First-principles data

the surface dissociation step HfH(NH)Cl* + * → Hf(NH)Cl* + H* on Hf/N-terminated HfN(100) was studied in harmonic transition-state theory on RPBE//rev-vdW-DF2, where its log₁₀ of the forward rate constant k$_{f}$ (s⁻¹) at 200 °C equals 4.2, its log₁₀ of the forward rate constant k$_{f}$ (s⁻¹) at 300 °C equals 5.8, its log₁₀ of the forward rate constant k$_{f}$ (s⁻¹) at 400 °C equals 6.9 and its lg(k$_{rev}$/s⁻¹) at 300 °C, site-normalised, unit coverages equals 8.3.
the formation of HCOO* and H* from HCOOH* on the Ir(211) slab with EtCp preadsorbed at a surface density of 1.6 nm⁻² (slab area 1.82 × 10⁻¹⁴ cm² per cell) was studied in harmonic transition-state theory on RPBE//rev-vdW-DF2, where its log₁₀ of the forward rate constant k$_{f}$ (s⁻¹) at 200 °C equals 13.0, its log₁₀ of the forward rate constant k$_{f}$ (s⁻¹) at 300 °C equals 13.1, its log₁₀ of the forward rate constant k$_{f}$ (s⁻¹) at 400 °C equals 13.1 and its lg(k$_{rev}$/s⁻¹) at 300 °C, site-normalised, unit coverages equals 2.5.
Within harmonic transition-state theory on rev-vdW-DF2, loss of one H atom from adsorbed CH$_{3}$CH(CH$_{3}$)NC(CH$_{3}$)NC(CH$_{3}$)CH$_{3}$ to the surface, forming CH$_{3}$CH(CH$_{2}$)NC(CH$_{3}$)NC(CH$_{3}$)CH$_{3}$* and H*, on Al-terminated NiAl(100) (remark: this method missed its lab check on barriers) is found to have a log₁₀ of the forward rate constant k$_{f}$ (s⁻¹) at 200 °C of 1.7, a log₁₀ of the forward rate constant k$_{f}$ (s⁻¹) at 300 °C of 3.4, a log₁₀ of the forward rate constant k$_{f}$ (s⁻¹) at 400 °C of 4.6, a lg(k$_{rev}$/s⁻¹) at 300 °C, site-normalised, unit coverages of -1.8 and a log10 γ at 300 °C, γ = reaction probability per gas-surface collision of 0.0.
the reaction Ru(C6H6)* → Ru* + C6H6* on Ru(10-11) was studied in harmonic transition-state theory on r²SCAN+rVV10//rev-vdW-DF2 (remark: the same calculation in rev-vdW-DF2 missed its lab check on barriers; an adsorbate's ring lies on the surface, and has nearly left its metal; an earlier saddle may be higher), where its log₁₀ of the forward rate constant k$_{f}$ (s⁻¹) at 200 °C equals 10.2, its log₁₀ of the forward rate constant k$_{f}$ (s⁻¹) at 300 °C equals 10.7 and its log₁₀ of the forward rate constant k$_{f}$ (s⁻¹) at 400 °C equals 11.1.